First-principles data

1. ordered GaAs₀.₂Sb₀.₈ (I4̄, No. 82): r²SCAN volume 27.5 Å³/atom